Formula  Symmetry  Theory  Remark  Result
AuNaC₂  P4/mmm  SOGGA  -  C44 2.50 GPa; polycrystalline Poisson's ratio ν (Hill average) 0.288
GaPtZr₄  I422  PET-OMat-S (machine-learned potential)  -  C44 38.22 GPa; polycrystalline Poisson's ratio ν (Hill average) 0.385; aggregate compressional wave velocity VP 4.134 km s⁻¹; S-wave velocity of the polycrystalline material 1.788 km s⁻¹; θD^el 219.9 K
Al₄InTi₃N₈  P3m1  PET-OMat-S (machine-learned potential)  -  C44 65.30 GPa; highest Gamma-point phonon wavenumber of the calculated cell 677.8 cm-1; E_mix (ref. TiAlN₂ and InAlN₂, both P3m1) 40.58 meV atom⁻¹; polycrystalline Poisson's ratio ν (Hill average) 0.303; aggregate compressional wave velocity VP 8.073 km s⁻¹; S-wave velocity of the polycrystalline material 4.293 km s⁻¹
AlSiS3  P-31m  HSE06  -  C44 39.63 GPa; polycrystalline Poisson's ratio ν (Hill average) 0.234; aggregate compressional wave velocity VP 7.273 km s⁻¹; S-wave velocity of the polycrystalline material 4.284 km s⁻¹; θD^el 527.7 K
NiCo2Ge2  P-6m2  MACE-MPA-0 (machine-learned potential)  not the ground state  C44 61.40 GPa; polycrystalline Poisson's ratio ν (Hill average) 0.335; aggregate compressional wave velocity VP 5.607 km s⁻¹; S-wave velocity of the polycrystalline material 2.790 km s⁻¹; θD^el 396.7 K
MnRh5In4  P4/mmm  MACE-MPA-0 (machine-learned potential)  -  C44 81.02 GPa; polycrystalline Poisson's ratio ν (Hill average) 0.338; aggregate compressional wave velocity VP 4.630 km s⁻¹; S-wave velocity of the polycrystalline material 2.293 km s⁻¹; θD^el 301.4 K
Bi₂Sn₂Cu₃Au  P3m1  PET-OMat-S (machine-learned potential)  -  C44 26.19 GPa; polycrystalline Poisson's ratio ν (Hill average) 0.369; aggregate compressional wave velocity VP 3.067 km s⁻¹; S-wave velocity of the polycrystalline material 1.397 km s⁻¹; θD^el 167.9 K
Ag6TeO6  R-3  PBEsol  -  C44 24.02 GPa; polycrystalline Poisson's ratio ν (Hill average) 0.386; aggregate compressional wave velocity VP 3.398 km s⁻¹; S-wave velocity of the polycrystalline material 1.463 km s⁻¹; θD^el 203.8 K